Calculations on cubic SrHfO3 in Pm-3m, #221 (at a pressure of 4 GPa) with rSCAN (remark: without LO-TO splitting) yield a highest Γ-point phonon frequency of 631 cm^-1.

With PBE, we obtain for NbWO4 in Cmmm, #65 a formation enthalpy of -2.2 eV atom⁻¹.

With LDA, we obtain for wurtzite AlSb in P63mc a c33 of 117.4 GPa and a c44 of 24.10 GPa.

With RPBE, we obtain for Cu3Au-type MnNi3 (-2.25% biaxial strain parallel to (001)) an average DOS within approximately ±0.2 eV of the Fermi level of 1.029 states/eV per atom, an average Fermi velocity of 2.566 10⁵ m/s, a spin polarisation of the electronic states near the Fermi level of 6.87 % and a largest atomic spin magnetic moment of 3.116 Bohr magnetons. Measurements on unstrained MnNi3 (Pm-3m) find an ordered moment of 3.2 μB (for Mn, ordered alloy).